Computed values

With r²SCAN+rVV10, we obtain for the band of the O-H stretch of hydrogen-bonded OH bonded to two Al (2 modes per cell) at the reacting site before the step O-H* + (O)2HfCl2* → (O)3HfCl* + HCl (earlier: HfCl4 binds at O-H and loses Cl as HCl, then the grafted group loses Cl as HCl to another O-H) on hydroxylated α-Al₂O₃(0001) slab bearing 15.3 bridging OH per square nanometer of surface (1.4 nm² supercell) an average length of the stretching bonds of 0.971 Å, a k∥ (Cartesian, interatomic, along the bond) of 44.6 eV/Å² and a d(H···Cl/O) of 2.18 Å.
With HISS, we obtain for interstitial N in 3C-SiC (F-43m) (net spin 0 μB at charge +1 and 1 μB at charge 0) (remark: the spin is unsure; such values missed their lab check) a luminescence band width at 0 K for capture of an electron by the defect with charge +1 of 0.53 eV and a FWHM at 0 K of the luminescence from hole capture by a centre of charge 0 of 0.50 eV.
Calculations on a Si atom (bonded to N and 3 C) of intact adsorbed SiMe3(NMe2) on bare (111) slab of bixbyite-phase In₂O₃ (areal coverage of 0.56 per square nanometer) with PBEsol ΔSCF on r²SCAN+rVV10 geometries (remark: not checked against measurements) yield a ΔBE(Si 2p3/2) vs. Si bonded to N and 3 C in Me3SiNMe2(g) of 0.38 eV.
With PBEsol, we obtain for interstitial B at the coincidence interface of IrAl(110) with Ta-terminated WC-type TaN(0001) (one solute atom per 1.14 nm², matched at 9:16 surface cells, rotated by 5.9°, TaN strained by -0.4% and -4.2%) (remark: the same calculation in r2SCAN missed its lab check; an idealized interface, with no sites tried inside the TaN; the conductor would break within itself first) a Rice-Wang change in work of separation per solute atom, solute on the IrAl fracture surface (negative if embrittling) of 0.13 eV.
Calculations on nitrogen on the oxygen site with added hydrogen near the interface of a-HfO₂ on a-InGaZn₄O₇ (0.5 Å into the a-InGaZn₄O₇ from interface 1) with HISS (remark: one site in one model; the defect moves or rebonds away from this site; its depth differs with its charge; the passivant doesn't stay bonded at the defect; includes a wider rearrangement of the stack; not checked against measurements) yield a passivation energy with respect to molecular H₂ for EF at midgap of amorphous InGaZn₄O₇ (exothermic < 0) of -1.26 eV.
Calculations on O vacancy decorated with 2 F atoms near the amorphous La₂O₃/amorphous HfO₂ interface (0.5 Å into the a-HfO₂ from interface 1) with HSE06 (remark: one site in one model; a metastable level; includes a wider rearrangement of the stack; involves a charge at which the stack's own anions bond to each other; its depth differs with its charge; this method missed its lab check) yield a +2/+1 CTL referenced to the VBM of amorphous La₂O₃ of 2.20 eV.
With HSE06, we obtain for Mo on Sn's site in rutile SnO2 (P42/mnm) (net spin 1 μB at charge +1 and 2 μB at charge 0) a charge-state transition level (+/0) referenced to the VBM of 2.67 eV and a charge-state transition level (+/0) under the CBM of 0.19 eV.
With HSE06, we obtain for N on O's site next to a vacancy of O in β-Ga2O3 (C2/m) (on the O site with 4 Ga neighbours at a mean 2.01 Å and the O site with 3 Ga neighbours at a mean 1.87 Å, net spin 1 μB at charge +2 and 0 μB at charge +1, in a metastable form at charge +1) (remark: such energies were too low in their lab check) a photon energy of vertical emission on electron capture at charge +2, if radiative of 0.81 eV and a vertical photoionisation energy for electron release from charge state +1 of 3.03 eV.
With HSE06 ΔSCF on r²SCAN geometries, we obtain for Te on Cd's site in zinc-blende CdTe (F-43m) (charge 0, atom: Cd with 4 Te at 2.76 to 2.88 Å, 4.6 Å from the defect) (remark: such values missed their lab check, which had only other elements) a ΔEB(Cd 3d) relative to the perfect crystal of -0.20 eV.
Calculations on a single Mo atom adsorbed on Al(111) at a biaxial strain of −3% with RPBE (remark: the same calculation in r2SCAN+rVV10 missed its lab check on metal adatoms; the adatom is metastable, as it's lower once it enters or rearranges the surface; functionals disagree on its spin) yield an adsorption energy relative to the free atom (negative = bound) of -2.840 eV.
With ωB97M-V//ωB97X-D3(BJ), we obtain for the prereaction complex for gas-phase formation of WO(CH₃CH₂O)F₃ and HF from WOF₄ and CH₃CH₂OH by protonolysis (spin singlet) (remark: not checked against measurements) a ΔH(298 K) relative to separated reactants of -91.2 kJ/mol.
Calculations on the Zr(Y)-Oᵢ complex in cubic yttrium oxide (charge 0, spin 1/2, on the Y site with 6 O at a mean 2.28 Å, about C1 symmetry, nucleus: Y with 7 O at 2.23 to 2.52 Å, 2.52 Å from the atom with the most spin) with HSE06 (remark: this charge is never the stable one; the isotropic part lacks core polarization) yield a ⁸⁹Y principal hyperfine coupling constant (smallest in magnitude) of 1.02 MHz, a ⁸⁹Y principal hyperfine coupling constant (intermediate in magnitude) of 1.05 MHz and a largest-magnitude principal component of A(⁸⁹Y) of -3.18 MHz.